DFT results

CuGa3P2Se2 (P-4m2, #115) by derived from a search for surface states (r2SCAN) → share of the crystal's semilocal gap that the face keeps 100 %
ZnBeS2 (Cm, #8) by derived from a search for surface states (r2SCAN) → share of the crystal's semilocal gap that the face keeps 91 %
ZnInGaP4H4 (I-4, #82) by derived from a search for surface states (r2SCAN) → share of the crystal's semilocal gap that the face keeps 96 %
BaSn(BO3)2 (R-3, #148) by derived from a search for surface states (r2SCAN) → share of the crystal's semilocal gap that the face keeps 75 %
Be2GaPN4 (I-42m, #121) by derived from a search for surface states (r2SCAN) → share of the crystal's semilocal gap that the face keeps 55 %
Mg2B2O5 (P-1) by derived from a search for surface states (r2SCAN) → share of the crystal's semilocal gap that the face keeps 83 %
BaMg3Ga2Ge2O10ClF (P21, #4) by derived from a search for surface states (r2SCAN) → share of the crystal's semilocal gap that the face keeps 93 %
BaC2 (P3121, #152) by derived from a search for surface states (r2SCAN) → share of the crystal's semilocal gap that the face keeps 92 %
Ga2GeO5 (Pnnm, #58) by derived from a search for surface states (r2SCAN) → share of the crystal's semilocal gap that the face keeps 55 %
Ag2ZnBe3Al2Te8 (P1, #1) by derived from a search for surface states (r2SCAN+rVV10) → share of the crystal's semilocal gap that the face keeps 94 %
AgAl3AsPS2 (Pmc21, #26) by derived from a search for surface states (r2SCAN) → share of the crystal's semilocal gap that the face keeps 100 %
Ca3MgCdO5 (Cm, #8) by derived from a search for surface states (r2SCAN) (remark: may differ on a face or cut of like energy) → share of the crystal's semilocal gap that the face keeps 91 %